Simulation summary

## monoclinic In₈Cu₄Ca in #12
GGA-PBEsol results
D(E) averaged from about 0.4 eV below to about 0.4 eV above E_F: 0.332 states/eV per atom

## tetragonal BiPd₅As in #123, neutral Bi_As center, calculated in a cell of 28 atoms
v2-sregTM results
D(E) averaged from about 0.4 eV below to about 0.4 eV above E_F: 0.525 states/eV per atom

## MnP-type VS
AM05 results
D(E) averaged from about 0.4 eV below to about 0.4 eV above E_F: 0.892 states/eV per atom

## monoclinic Sn₃AsTe₂ in #12
GGA-PBEsol results
D(E) averaged from about 0.4 eV below to about 0.4 eV above E_F: 0.435 states/eV per atom
Voigt–Reuss–Hill shear modulus: 21.78 GPa
E_VRH: 57.53 GPa
ν_H: 0.320
polycrystalline longitudinal sound velocity: 3.496 km/s
transverse acoustic velocity v_T in polycrystalline form: 1.798 km/s